Compound; Theory; Remark; Total-energy difference, adatom at the base of the step minus adatom on the terrace [eV]
a single Ru adatom at an A step (with a square microfacet), with Sn in every third site of its edge, of Ru(0001); RPBE; "the adatom is metastable, as it's lower once it enters or rearranges the surface; functionals disagree on its spin; the added element's arrangement is assumed"; -1.005
individual Mo adatom at the Cu(111) B-step with triangular microfacets; DFT (PBEsol); the adatom is metastable, as it's lower once it enters or rearranges the surface; -1.000
single Ir adatom at a densely packed step edge of Mo(110); RPBE; -; -0.218
a single Al adatom at a close-packed step of Al(100); r2SCAN+rVV10; -; -0.321